DD-PBE0 on HSE06 geometries predicts that a Sc_{Hf}-Ta_{Hf} pair in o-HfO₂ (space group Pca2₁, No. 29) (charge +1, spin 1/2, about C1 symmetry, nucleus: Sc with 7 O at 2.10 to 2.30 Å, part of the defect, 2.15 Å from the atom with the most spin) (remark: transition-metal guests' couplings missed their lab check; the electron may be partly the host's own) has an isotropic ⁴⁵Sc hyperfine coupling a of -14.5 MHz and an axial ⁴⁵Sc hyperfine coupling b (A∥ = a + 2b) of -0.36 MHz.

r²SCAN on HSE06 geometries gives a Sc_{Mg}-Ti_{Mg} pair in MgO (charge 0, spin 3/2, about C2v symmetry, nucleus: Sc with 6 O at 2.12 to 2.22 Å, part of the defect, 2.71 Å from the atom with the most spin) (remark: transition-metal guests' couplings missed their lab check; the orbital term is left out, and may be large) an isotropic ⁴⁵Sc hyperfine coupling a of 0.37 MHz and an axial ⁴⁵Sc hyperfine coupling b (A∥ = a + 2b) of 6.01 MHz.

DD-PBE0 on HSE06 geometries gives an Al_{Hf}-Sc_{Hf} pair in ordered Hf₀.₅Zr₀.₅O₂ (space group Pc, No. 7) (polar orthorhombic phase, Hf and Zr in alternate (001) planes, charge -1, spin 1/2, about C1 symmetry, nucleus: Sc with 7 O at 2.04 to 2.58 Å, part of the defect, 2.58 Å from the atom with the most spin) (remark: transition-metal guests' couplings missed their lab check; this charge is never the stable one) an isotropic ⁴⁵Sc hyperfine coupling a of -4.67 MHz and an axial ⁴⁵Sc hyperfine coupling b (A∥ = a + 2b) of 1.16 MHz.